Calculated properties

4H-SiC, Be_{Si}–F_{C} complex, lowest-energy structure taken separately for each charge by hybrid DFT (HSE06) (remark: not checked against measurements) -> relaxation volume at charge -1, Fermi level at the top of the valence band 2.2 Å^3, defect relaxation volume in charge state -1 at EF = E_CBM 1.8 Å^3, linear strain dependence of the formation energy under in-plane biaxial tension on (001), defect charge -1, Fermi level pinned at the valence band edge 65 meV/%, minimum ∂E_form/∂ε over orientations, uniaxial tension along [100] with lateral relaxation, charge state -1, Fermi level at Ev -38 meV/%, max. dE_f/dε over orientations (uniaxial stress ∥ [100], tensile ε > 0, q = -1, EF = E_VBM) 153 meV/%
bare Ru(0001), band of the bend of CH bonded to two C and two Ru (mixed with the bend of CH bonded to two C and Ru; the highest in wavenumber of 3 such; one mode per cell) at the reacting site after the step RuCp2 → C10H9Ru* + H* (RuCp2 dissociates at a C-H bond of a ring), 1.0 nm² cell by r²SCAN+rVV10 (remark: not checked against measurements; the product may have lower forms) -> out-of-plane IR intensity per cell 0.0 km/mol
complexation reaction [Ge(OH)₄] + C₇H₆O₃ → [Ge(C₇H₅O₃)(OH)₃(H₂O)] in water, ligand, in any protonation state: salicylate by ωB97M-V/SMD//B3LYP-D4 with 12 explicit outer waters (remark: not checked against measurements, and ωB97M-V/SMD's mean absolute error on binding constants is 2.5 log units) -> log K value for the reaction at 25 °C -1.6, ΔG° of reaction at 25 °C 8.9 kJ mol⁻¹
monoclinic Ga₂O₃, Ca_{Ga} defect, charge 0, spin 1/2, on the Ga site with 6 O at a mean 2.00 Å, about C1 symmetry, nucleus: Ga with 6 O at 1.93 to 2.08 Å, 3.51 Å from the atom with the most spin by r²SCAN on HSE06 geometries (remark: the isotropic part lacks core polarization; in a test radical the isotropic part was over 25% off the all-electron value) -> Fermi contact term for ⁶⁹Ga -13.7 MHz, anisotropic part (A∥ − a_iso)/2 of the ⁶⁹Ga hyperfine interaction 0.42 MHz
amorphous ternary oxide containing indium and gallium in a mole ratio of 2 to 1, In atom (bonded to 6 O and 1 H; to 6 O without the defect; 2.43 Å from the defect) at an O vacancy holding one H (charge -1; as H on metal; the missing O was bonded to 2 In and 1 Ga; nearest metals In at 1.6 Å, Ga at 1.8 Å, In at 2.2 Å, In at 3.5 Å and In at 3.5 Å) by HSE06 on r²SCAN geometries (remark: such values missed their lab check, which had only other elements; a learned potential made the glass; it may ionize in a larger cell; metals trap two of the electrons, and in HSE06 such forms are almost never as stable as charge +1; the sign means little, as η is near 1) -> quadrupole coupling constant C_Q of ¹¹⁵In -256 MHz
reaction MoO2(acac)2* → MoO(acac)2* + O* on Mo(321) precovered with 5.4 CO per nm², 1.67 nm² cell, acac: acetylacetonate by optB88-vdW//rev-vdW-DF2 (remark: the same calculation in rev-vdW-DF2 missed its lab check on clean surfaces' barriers; the surface itself rearranges; the layer rearranges into a higher form than its reference, and a lower one may exist; the clean surface was searched harder than the layer; it binds differently on the clean surface) -> transition-state energy relative to that on the clean surface, both referenced to the gas phase 1.75 eV
CH3 adsorbed on Al-terminated Al3Ti(110) precovered with 15.0 F per nm², 1.4 nm² cell by RPBE//rev-vdW-DF2 (remark: the same calculation in rev-vdW-DF2 missed its lab check on clean surfaces; the surface itself rearranges; the layer rearranges into a lower form than its reference; may include a further rebuilding of the surface) -> E_ads (negative if bound) -2.33 eV, E_ads − E_ads(clean surface), positive if weaker -0.72 eV
a Si vacancy near the interface of SiO2 on 4H-SiC(1-100), 0.2 Å into the 4H-SiC from interface 2, at a site bonded to 3 C + 1 O, Fermi level at the VBM of 4H-SiC, against Si by DFT (r2SCAN) (remark: one site in one model; the defect moves or rebonds away from this site; not checked against measurements) -> E_form(q = +2) 6.08 eV, E_form(q = +1) 6.75 eV, E_form(q = 0) 8.07 eV
baddeleyite (ZrO₂), Cl_{O}–Ta_{Zr} complex, charge -1, spin 1/2, on the O site with 3 Zr at a mean 2.09 Å, about C1 symmetry, nucleus: O with 3 Zr at 2.04 to 2.15 Å, 3.44 Å from the atom with the most spin by DD-PBE0 on HSE06 geometries (remark: this charge is never the stable one) -> ¹⁷O A_iso -4.66 MHz, ¹⁷O anisotropic hfi parameter (A∥ − a)/2 -1.92 MHz, spin density integrated over the atom's Voronoi cell 0.023 electrons
O_i near the SiO₂/Si-strained Si₀.₅Ge₀.₅(001) interface, 3.7 Å into the amorphous SiO2 from interface 2, bonded to 1 O + 1 Si at charge 0, bonded to 2 Si at charge -2, Fermi level at the VBM of Si0.5Ge0.5, against O2 molecules by DFT (r2SCAN) (remark: one site in one model; its depth differs with its charge; not checked against measurements) -> E_form(q = -1) 0.62 eV
gas-phase protonolysis Al(CH₃CH(CH₃)O)(CH₃)I + HI → Al(CH₃CH(CH₃)O)I2 + CH₄ by PW6B95-D3(BJ)//ωB97X-D3(BJ) (remark: the same calculation in ωB97M-V missed its lab check on activation energies) -> singlet TS enthalpy relative to isolated reactants (T = 298 K) 19.6 kJ mol⁻¹
reaction ZrCpCl3* + Al* → ZrCpCl2* + AlCl* on Al-terminated D023-ZrAl3(110) by harmonic transition-state theory on rev-vdW-DF2 (remark: this method missed its lab check on barriers) -> log10 of the forward rate coefficient in s⁻¹ per surface site at 200 °C, for unit coverages of the reactants 6.6, log10 of the forward rate coefficient in s⁻¹ per surface site at 300 °C, for unit coverages of the reactants 7.7, log10 of the forward rate coefficient in s⁻¹ per surface site at 400 °C, for unit coverages of the reactants 8.5, base-10 logarithm of the per-site reverse rate constant in s⁻¹ at 300 °C and unit coverages 5.7